First-principles data

w-aluminum nitride, Al vacancy defect complexed with a C atom occupying a N lattice site (Vac_Al–C_N), total magnetization (μB): 0 for q = +2, 1 for q = +1 / HISS (remark: it has rearranged away from the named sites; the same atoms are lower as another defect; one charge is never the lowest (negative U); an unsure charge correction; such values missed their lab check) / Eem^vert (e⁻ capture, initial q = +2): 2.16 eV / E_abs for electron photoemission to the conduction band from q = +1 (vertical): 4.72 eV / vertical emission energy for radiative hole capture at charge state +1: 1.90 eV / vertical absorption energy for exciting a valence band electron to the defect at charge +2: 4.45 eV